{"formula": "amorphous oxide with a metal composition of In:Ga:Zn = 1:2:1", "case": "O atom (bonded to 1 In and 2 Ga; 3.07 Å from the defect) at an O vacancy (charge 0; the missing O was bonded to 1 In and 2 Ga; nearest metals In at 1.6 Å, Ga at 1.7 Å, Ga at 2.1 Å, Ga at 3.5 Å and Ga at 3.7 Å)", "xc": "r2SCAN", "remark": "not checked against measurements; a learned potential made the glass; with the core hole its sign may differ", "initial-state oxygen 1s core-electron binding energy minus its mean value in the film without defects [eV]": -0.10, "O 1s BE shift (initial state only, same atom, defective minus pristine) [eV]": -0.30}
{"formula": "GaN", "sg": "No. 186", "case": "Ga-site Y at the (11-20) prism-plane stacking fault, R = 1/2[1-101], q = 0", "xc": "r2SCAN", "yttrium Bader net charge at the nearest site to the fault plane [e]": 2.02, "nearest-neighbour distance of Y at the site closest to the fault plane [angstrom]": 2.18, "Q_Bader(Y), far from the fault [e]": 2.00, "Y nearest-neighbour distance far from the fault plane [angstrom]": 2.181, "V_rel (far from the fault) [Å^3]": 11.5}
{"formula": "the Si vacancy on Pd-terminated Fe2P-type Pd2Si(10-11)", "case": "ideal cut, lowest-energy termination", "xc": "RPBE + transition-state theory with r2SCAN vibrations", "remark": "the same calculation in r2SCAN missed its lab check on pure metals' adatoms; the vibrations may not be converged with the k-points; a lower path may exist; a lower form of the defect may exist; the crystal distorts easily, so it may depend on the cell; may be far off, as the crystal is nearly unstable", "log10 of the defect diffusion coefficient along [010] in cm²/s at 300 °C": -13.1, "log10 of the mass-transfer surface diffusivity δs·Ds in cm^3/s along [010] at 100 °C, stoichiometric composition": -30.4, "log10 of the mass-transfer surface diffusivity δs·Ds in cm^3/s along [010] at 300 °C, stoichiometric composition": -22.6, "log10 of the mass-transfer surface diffusivity δs·Ds in cm^3/s along [010] at 400 °C, stoichiometric composition": -20.4}
{"formula": "a-Al2O3 (7.2 OH/nm²)", "case": "reaction [C6H5N]H* + AlMe3 → [C6H5N]AlMe2* + CH4 (AlMe3 = trimethylaluminium) at a full inhibitor layer of aniline (bound by aniline + OH* → C6H6N* + H2O; 4.5 per nm²), less one molecule per cell,, 1.11 nm² surface unit cell", "xc": "r2SCAN+rVV10", "remark": "one patch of a glass that a learned potential made; the slab has a lower form", "q_Bader of the reacting N atom at the transition state [e]": -1.74, "q_Bader of the reacting H atom at the transition state [e]": 0.34, "q_Bader of the reacting Al atom at the transition state [e]": 2.41, "q_Bader of the reacting C atom at the transition state [e]": -0.60}